First-principles data

Q: What does HISS give for the H$_\text{i}$-N$_\text{i}$ associate in monoclinic HfO$_{2}$ (total magnetic moment 0 μB for q = 0 and 1 μB for q = -1) (remark: a lower electronic state was found; one charge is never the lowest (negative U); the host also self-traps holes; such barriers missed their lab check, and real ones can be far lower)?
A: The classical capture barrier from the configuration-coordinate curves (hole capture at charge -1) is 0.28 eV.